DFT results

Q: What does LDA give for AgAu3In8 [No. 221]?
A: The volume is 22.5 Å³ per atom.